[harmonic transition-state theory on rev-vdW-DF2] dissociation of adsorbed CH3CH2CH2CH3 into adsorbed CH3CH2CH2CH2 and H on Ru(0001) (remark: this method missed its lab check on barriers): log10 of the forward rate constant in s⁻¹ (200 °C) = 7.0, log10 of the forward rate constant in s⁻¹ (300 °C) = 7.9, log10 of the forward rate constant in s⁻¹ (400 °C) = 8.6, log10 of the backward rate constant in s⁻¹ (300 °C, per site at unit coverages) = 5.6, log10 of the reaction probability per collision from the gas (300 °C) = -3.2